{"formula": "amorphous HfO2 with 6.7 OH per nm²", "case": "reaction MoO2Cl2 → MoO2Cl* + Cl* at a full inhibitor layer of 3-hexyne (bound by hexyne + H* → C6H11*; 2.5 per nm²), 1.19 nm² cell, gas at 10 Pa", "xc": "transition-state theory on r2SCAN+rVV10", "remark": "not checked against measurements; from a constrained structure, not a true saddle; one patch of a glass that a learned potential made; the product can fall back, so it assumes a further step that takes 1 s; the true top may be higher; with estimated vibrations", "log10 of the net rate per site in s⁻¹, ignoring competing reactions (250 °C)": -6.0, "log10 of the net rate per site in s⁻¹, ignoring competing reactions (400 °C)": -7.8, "log10 of the net rate per site in s⁻¹, ignoring competing reactions (550 °C)": -8.8}
{"formula": "product complex of the gas-phase ligand exchange Ta((CH3)3CN)(N(CH3)2)3 + AlH3 → TaH((CH3)3CN)(N(CH3)2)2 + AlH2(N(CH3)2)", "case": "in the singlet electronic state", "xc": "PW6B95-D3(BJ)//ωB97X-D3(BJ)", "remark": "not checked against measurements", "enthalpy at 298 K relative to the separated reactants [kJ/mol]": -177.9}
{"formula": "wurtzite BeO", "case": "Ga_Be, q = +1, defect density 1×10²⁰ cm⁻³, without phonon-carrier scattering, orientational average", "xc": "PBEsol (partly with r2SCAN force constants) + T-matrix and Boltzmann transport", "remark": "the same calculation in r2SCAN missed its lab check on dopants that give free carriers; the defect's scattering is probably a little low", "lattice thermal conductivity at 300 K (free paths limited by boundaries to 20 nm) [W/(m K)]": 45.5, "lattice thermal conductivity at 300 K (free paths limited by boundaries to 100 nm) [W/(m K)]": 98.2, "lattice thermal conductivity at 300 K (free paths limited by boundaries to 1000 nm) [W/(m K)]": 147}
{"formula": "TiH(NH2)(a) → Ti(NH2)(a) + H(a) on TiN(100)-N/Ti", "xc": "harmonic transition-state theory on r2SCAN+rVV10//rev-vdW-DF2", "remark": "the same calculation in rev-vdW-DF2 missed its lab check on barriers", "log10 of the forward rate constant in s⁻¹ (200 °C)": -5.7, "log10 of the forward rate constant in s⁻¹ (300 °C)": -2.4, "log10 of the forward rate constant in s⁻¹ (400 °C)": 0.0, "log10 of the backward rate constant in s⁻¹ (300 °C, per site at unit coverages)": 8.3}
{"formula": "amorphous SiO2 with 4.1 OH per 100 Å² of surface", "case": "reaction [C6H4N3]* + MoO2Cl2 → Cl* + [C6H4N3]MoO2Cl at a full inhibitor layer of benzotriazole (bound by benzotriazole + OH* → C6H4N3* + H2O; 2.1 per nm²), less one molecule per cell,, surface cell area 1.45 nm²", "xc": "rev-vdW-DF2//r2SCAN+rVV10", "remark": "not checked against measurements; an unconfirmed saddle; one patch of a glass that a learned potential made; the reference layer relaxed to a lower form; the slab has a lower form", "transition-state energy (relative to the separated reactants) [eV]": 0.84, "activation barrier (from the adsorbed state) [eV]": 1.44}
{"formula": "OH-terminated α-Al2O3(0001) with a bridging OH density of 15.3 nm⁻²", "case": "ordered monolayer of the aminosilane C22H49NSi (O-H* + R-SiMe2(NMe2) → O-SiMe2R* + HNMe2, R = octadecyl), grafting density 2.56 molecules/nm², 2 per simulation cell", "xc": "rev-vdW-DF2", "remark": "this kind of calculation missed its lab check; such changes were mostly too negative", "change in work function on coating (the step in the vacuum level, with no band bending) [eV]": 0.36}
{"formula": "amorphous In-Ga-Zn oxide (In:Ga:Zn = 10:1:1)", "case": "In atom (with a share of the trapped electrons; neighbours O at 2.08, 2.16, 2.30 and 2.34 Å; nearest metal Ga at 3.25 Å; 1.74 Å from the defect) at an O vacancy (charge 0; the missing O was bonded to 4 In; nearest metals In at 1.7 Å, In at 2.3 Å, In at 2.6 Å, In at 2.7 Å and Ga at 3.4 Å)", "xc": "r2SCAN", "remark": "a learned potential made the glass; it may ionize in a larger cell", "gain of s electrons in the atom's sphere (relative to the same atom without the defect)": 0.11}
{"formula": "CH4* → CH3* + H* on Si-terminated HfSi(210) (b < c < a)", "xc": "optB88-vdW//rev-vdW-DF2", "remark": "the same calculation in rev-vdW-DF2 missed its lab check", "activation barrier from the adsorbed reactant [eV]": 1.13, "energy of the transition state relative to the gas-phase reactant [eV]": 0.82}
{"formula": "surface step cyclo[C(CH2CH3)CH2CH2CH2CH2]* → cyclo[C(CH2CH3)CH2CH2CH2CH]* + H* on the Ni-terminated δ-Ni2Si(100) surface, axes b < a < c", "xc": "harmonic transition-state theory on RPBE//rev-vdW-DF2", "log10 of the forward rate constant in s⁻¹ (200 °C)": 12.9, "log10 of the forward rate constant in s⁻¹ (300 °C)": 12.9, "log10 of the forward rate constant in s⁻¹ (400 °C)": 12.9, "log10 of the backward rate constant in s⁻¹ (300 °C, per site at unit coverages)": 8.5}
{"formula": "bixbyite In2O3", "case": "Ga_In–V_In center, charge 0, spin 1/2, on the In site with 6 O at a mean 2.19 Å and the In site with 6 O at a mean 2.19 Å, about C1 symmetry, nucleus: In with 6 O at 2.13 to 2.45 Å, 2.45 Å from the atom with the most spin", "xc": "HSE06", "remark": "the isotropic part lacks core polarization", "principal ¹¹⁵In hyperfine value (smallest in size) [MHz]": -30.8, "principal ¹¹⁵In hyperfine value (middle in size) [MHz]": -32.3, "principal ¹¹⁵In hyperfine value (largest in size) [MHz]": -32.9}
{"formula": "gas-phase reaction Ti(NEt2)(OMe)3 → TiH(OMe)3 + EtN=CHMe", "xc": "transition-state theory on CCSD(T)//PBE0-D3(BJ)", "remark": "not checked against measurements", "log10 of the high-pressure rate constant in s⁻¹ (200 °C)": -7.3, "log10 of the high-pressure rate constant in s⁻¹ (300 °C)": -3.7, "log10 of the high-pressure rate constant in s⁻¹ (400 °C)": -1.2}
{"formula": "polar orthorhombic ZrO2 (space group Pca2_1) with 6.25% of the cations replaced by Ga and 6.25% by Ta", "case": "σ = 0, Zr28Ga2Ta2O64 SQS (one configuration), monodomain, direction 1 = longest axis, direction 3 = +P defined from the fluorite structure", "xc": "HSE06", "remark": "not checked against measurements", "elastic constant C44 [GPa]": 81, "elastic constant C55 [GPa]": 63, "elastic constant C66 [GPa]": 104}
{"formula": "gaseous Ir(CO)(NH3)", "case": "name: ammine(carbonyl)iridium", "xc": "ωB97M-V//ωB97X-D3(BJ)", "Ir 5d share of the extra electron's orbital in the relaxed anion [%]": 98, "root-mean-square radius of the extra electron's orbital in the relaxed anion [Å]": 1.2}
{"formula": "CHNC(CH3)NC/Ru(10-15)", "xc": "RPBE//rev-vdW-DF2", "remark": "the same calculation in rev-vdW-DF2 missed its lab check", "formation energy (against CH4(g), NH3(g) and H2(g)) [eV]": 6.22}
{"formula": "L12 InAg3", "case": "DFT-r2SCAN optimised crystal structure", "xc": "HSE06 + Boltzmann transport with a constant relaxation time", "remark": "the same calculation in r2SCAN missed its lab check on Hall coefficients for a constant mean free path", "ordinary weak-field Hall coefficient at 295 K (negative if electron-like) [×10⁻¹⁰ m³/C]": -0.208}
{"formula": "AlN (wurtzite), Ca content 8.33% and Hf content 8.33% of cation sites", "case": "film orientation (0001), -3% biaxial strain, single quasi-random Al40Ca4Hf4N48 supercell, mono-domain", "xc": "LDA", "remark": "not checked against measurements", "elastic constant C11 [GPa]": 357, "elastic constant C12 [GPa]": 172, "elastic constant C13 [GPa]": 129, "elastic constant C33 [GPa]": 354, "elastic constant C44 [GPa]": 78}
{"formula": "SiH3OC(CH3)(CHC(CH3)(O)) adsorbed on Si-terminated IrSi(011) (axes b < a < c)", "xc": "rev-vdW-DF2", "remark": "this method missed its lab check on binding energies; a lower, chelated state may have been missed", "harmonic free energy of adsorption at 10 Pa (200 °C) [eV]": -0.34, "harmonic free energy of adsorption at 10 Pa (300 °C) [eV]": -0.03, "harmonic free energy of adsorption at 10 Pa (400 °C) [eV]": 0.28}
{"formula": "pristine C54 TiSi2(001)", "case": "surface Si atom (bonded to 4 Ti and 3 Si, and to Ge of the adsorbate; 0.1 Å below the adsorbate-free surface's top heavy atom; one of 2 alike) beside intact adsorbed GeH4, adsorbate coverage of 0.64 per nm²", "xc": "r2SCAN ΔSCF on r2SCAN+rVV10 geometries", "remark": "its lab check passed, but had no case like this; the thin slab distorts; the surface is metastable, as it has a lower form; partly dissociated, with a bond stretched by over 18%; at best metastable, as a reacted form is lower", "core-level Si 2p3/2 binding energy (from the Fermi level, calibrated to one measured line) [eV]": 99.09, "core-level Si 2p3/2 binding-energy shift (relative to the substrate's own line) [eV]": 0.11, "initial-state part of the Si 2p3/2 shift (relative to the substrate's own line) [eV]": 0.33, "final-state (screening) part of the Si 2p3/2 shift (relative to the substrate's own line) [eV]": -0.22}
{"formula": "second saddle point along the reaction path for Si–O bond rupture by HF in water-solvated Si(OH)3-OSiH3 (cluster model for SiO2)", "case": "no further explicit waters, etchant at 1 mol/L, associative path; at this point: Si-O breaks and H transfer", "xc": "B3LYP-D4/C-PCM", "Si-O distance (bond to the leaving group) [Å]": 1.891, "magnitude of the imaginary frequency [cm-1]": 1336}
{"formula": "S solute at the Σ19 (116)/[1-10] symmetrical tilt grain boundary of bcc Mo", "case": "lowest-energy site, one solute atom per 0.61 nm²", "xc": "r2SCAN", "shortest S-Mo distance from the solute [Å]": 2.40, "Bader charge of the S solute [e]": -1.15, "Voronoi volume of the S solute [Å³]": 15.0}
{"formula": "elementary step CH2OH* + * → CH2* + OH* on Pt(111)", "xc": "RPBE//rev-vdW-DF2", "remark": "not checked against measurements", "reaction energy (each species adsorbed separately) [eV]": 0.83}
{"formula": "the gas-phase insertion SiH2Cl2 + SiF2 → SiH2ClSiClF2", "xc": "ωB97X-D3(BJ)", "Hirshfeld charge on the less positive Si at the reaction site in the product [e]": 0.27, "Hirshfeld charge on the more positive Si at the reaction site in the product [e]": 0.41}
{"formula": "Cu", "sg": "Fm-3m", "case": "relaxed (111)[11-2] shear, constant hydrostatic P = 4 GPa, stress and strain measured from the pressurized state", "xc": "r2SCAN", "distance between the Cu-Cu neighbours that the load stretches most (at 0% shear strain) [Å]": 2.507, "distance between the Cu-Cu neighbours that the load stretches most (at 1.4% shear strain) [Å]": 2.522, "distance between the Cu-Cu neighbours that the load stretches most (at 3.5% shear strain) [Å]": 2.543, "distance between the Cu-Cu neighbours that the load stretches most (at 7% shear strain) [Å]": 2.581, "distance between the Cu-Cu neighbours that the load stretches most (at 10.5% shear strain) [Å]": 2.618, "distance between the Cu-Cu neighbours that the load stretches most (at 12.2% shear strain) [Å]": 2.637}
{"formula": "argon–rubidium neutral-atom pair in isolation", "case": "lowest-lying state found, measured from the free-atom dissociation limit", "xc": "scalar-relativistic ωB97M-V", "remark": "not checked against measurements", "interaction energy (0.5 Å apart) [eV]": 1268.5, "interaction energy (0.6 Å apart) [eV]": 729.1, "interaction energy (0.7 Å apart) [eV]": 459.8, "interaction energy (0.8 Å apart) [eV]": 305.8, "interaction energy (0.9 Å apart) [eV]": 207.4, "interaction energy (1 Å apart) [eV]": 141.2}
{"formula": "hydroxylated monoclinic-phase ZrO2 (001), bridging OH site density 7.5 per nm²", "case": "reaction O-H* + Zr(NEtMe)4 → O-Zr(NEtMe)3* + HNEtMe (first ligand exchange), 1.07 nm² supercell", "xc": "HSE06-D3(BJ)//r2SCAN+rVV10", "remark": "not checked against measurements", "adsorption energy before reaction (negative if bound) [eV]": -2.53, "reaction energy (from the separated reactants to the separated products) [eV]": -1.85, "reaction energy (from the separated reactants to the separated products, at the best site found) [eV]": -3.00, "reaction energy (from the separated reactants to the adsorbed products, before desorption) [eV]": -2.76, "desorption energy of the gaseous product [eV]": 0.91}
{"formula": "the intrinsic stacking fault on (111) in a random fcc Cu0.917Zn0.083 alloy", "case": "without segregation", "xc": "r2SCAN", "remark": "rough", "expansion normal to the fault [Å]": 0.00}
{"formula": "SiF3–CH3 + H3O⁺(aq) (Si–C acid hydrolysis, low-k OSG cluster model)", "case": "with 3 extra explicit water molecules and 1 M etchant, via an associative route", "xc": "PBE0-D3(BJ)/SMD//B3LYP-D4", "remark": "this method missed its lab check; probably too high, as the hydronium must stay beside the bond", "Gibbs energy of the fourth transition state relative to the separated reactants (Si-O forms, Si-C breaks and 3 H transfers, 25 °C) [kJ/mol]": 178.3, "Gibbs energy of the product complex relative to the separated reactants (25 °C) [kJ/mol]": -26.6}
{"formula": "dissociative attachment (e + Co(NO) → NO⁻ + Co, gas phase)", "xc": "r2SCAN-D4//ωB97X-D3(BJ)", "remark": "not checked against measurements; the double hybrid and the other functionals disagree; a ground state's spin is unsure; lacks the spin-orbit correction", "thermochemical threshold energy at 0 K [eV]": 1.50}
{"formula": "RhSi", "sg": "Pnma", "case": "randomly located rhodium vacancy defects (V_Rh), defect-to-lattice-site ratio 6.0:100, corresponding to 12% of the rhodium positions", "xc": "PBEsol", "density of states at the Fermi level [states/(eV atom)]": 0.32}
{"formula": "gas-phase reaction Ga(acac) + H2O → Ga(OH) + Hacac", "case": "acac: acetylacetonato", "xc": "PBE0-D3(BJ)", "remark": "not checked against measurements", "reaction enthalpy at 298 K [kJ/mol]": 51.3, "reaction entropy at 298 K and 1 bar [J/(mol K)]": 28}
{"formula": "amorphous-phase ZrSiO4", "case": "reaction Zr-O + H2O → Zr-OH + H-O of one molecule with one Zr-O bond, local environment of one typical 1.99 Å bond: 8 O around the attacked Zr, 1 Si and 1 Zr on the leaving O, whose remaining bond makes 160° with that bond", "xc": "transition-state theory on r2SCAN+rVV10", "remark": "not checked against measurements; a learned potential made the glass; other bonds change too; the search is unsure in glasses with a metal; rough, as the saddle's unstable mode wasn't resolved; the attacked bond doesn't fully break; a higher saddle may lie on the way; no tunnelling or back reaction", "log10 of the rate per bond in s⁻¹ (in equilibrium with the gas at 1 bar, 400 °C)": -7.9, "log10 of the rate per bond in s⁻¹ (in equilibrium with the gas at 1 bar, 900 °C)": -2.6}
{"formula": "gas-phase reaction AlH2Et → AlH2 + Et", "xc": "ωB97M-V//PBE0-D3(BJ)", "remark": "not checked against measurements", "bond dissociation enthalpy at 298 K [kJ/mol]": 327.7, "Gibbs energy of reaction at 298 K and 1 bar [kJ/mol]": 279, "Gibbs energy of reaction at 500 K and 1 bar [kJ/mol]": 245, "Gibbs energy of reaction at 700 K and 1 bar [kJ/mol]": 212}